Experiment gives GaAs (F-43m) a bulk modulus of 76 GPa (polycrystal, 298 K). DFT-PBEsol predicts that gallium(III) arsenide has a compression modulus of 70 GPa.
Experiment gives Tc (P63/mmc) a bulk modulus of 281 GPa. rev-vdW-DF2 gives Tc (space group Fm-3m) a compression modulus of 309 GPa.
Measurements on unstrained ZnSe (zincblende, F-43m) find a bulk modulus of 62 GPa (ultrasonic). DFT-PBEsol gives zinc(II) selenide (under biaxial strain of +2% in the (111) plane) a compression modulus of 58 GPa.
DFT-PBEsol predicts that ScRbS2 (space group R-3m) has a compression modulus of 52 GPa.
DFT-PBEsol predicts that TaMo2 (space group P-3m1) has a compression modulus of 257 GPa.
PET-OMAD-S (machine-learned potential) predicts that AlRh3Y (space group Pm-3m) has a compression modulus of 134 GPa.
DFT-PBEsol predicts that AlBNAs (space group R3m) (under biaxial strain of -3% in the (0001) plane) has a compression modulus of 182 GPa.
In experiments on CdS (wurtzite, P63mc) at ambient pressure, the bulk modulus is 62 GPa (298 K). DFT-PBEsol gives zinc-blende cadmium(II) sulfide (space group F-43m) (8 GPa) a compression modulus of 97 GPa.
PET-MAD-S 1.6+D3(BJ) (machine-learned potential) gives half-Heusler PtHfGe (space group F-43m) a compression modulus of 163 GPa.
As measured, unstrained BP (cubic, F-43m) has a bulk modulus of 165 GPa. DFT-PBEsol predicts that zinc-blende boron phosphide (under biaxial strain of -1.5% in the (001) plane) has a compression modulus of 185 GPa.
When LaAs (Fm-3m) is measured, the bulk modulus is 92 GPa. PET-OMAD-S (machine-learned potential) gives rock-salt lanthanum arsenide a compression modulus of 79 GPa.
PET-MAD-S 1.6 (machine-learned potential) predicts that VMoC2 (space group R-3m) has a compression modulus of 264 GPa.